DFT results

According to r2SCAN, strontium titanium rhenium oxide (Sr2TiReO6) [No. 87] has a bulk modulus K of 186 GPa.

At the r2SCAN level, zirconium cobalt silicide (Zr3Co4Si4) [No. 139] shows a bulk modulus K of 186 GPa.

At the r2SCAN level, zirconium molybdenum nitride (ZrMoN) [No. 129] shows a bulk modulus K of 257 GPa.

At the r2SCAN level, Pt12(BF4)(PO4)(SO4)10 [No. 3] shows a bulk modulus K of 35 GPa.

At the r2SCAN level, sodium ruthenium oxide (Na5RuO4) [No. 12] shows a bulk modulus K of 60 GPa.

According to r2SCAN+U, titanium oxide (Ti8O13) [No. 148] has a bulk modulus K of 162 GPa.

According to r2SCAN+U+rVV10, rubidium copper iron chloride (Rb2CuFeCl6) [No. 225] has a bulk modulus K of 42 GPa.

At the r2SCAN level, Sr2Fe2Rh3B4 [Fmmm] shows a bulk modulus K of 140 GPa.

According to r2SCAN, the Ti-Ta-Cr compound TiTa2Cr6 [No. 141] has a bulk modulus K of 245 GPa.

At the r2SCAN level, the Mn-Cu-Al compound Mn2CuAl [No. 12] shows a bulk modulus K of 105 GPa.

According to PBEsol, Nb4VCo3N [R-3m] has a bulk modulus K of 247 GPa.

At the r2SCAN+rVV10 level, thallium lanthanum telluride (TlLaTe2) [No. 166] shows a bulk modulus K of 33 GPa.

At the r2SCAN+U level, CuPdO2 [Pmna] shows a bulk modulus K of 173 GPa.

At the PBEsol level, TiFeAl [Cmcm] shows a bulk modulus K of 151 GPa.

According to r2SCAN+U, cadmium indium molybdenum oxide (CdInMoO4) [No. 74] has a bulk modulus K of 151 GPa.

At the r2SCAN+rVV10 level, Nb2OS2 [No. 139] shows a bulk modulus K of 68 GPa.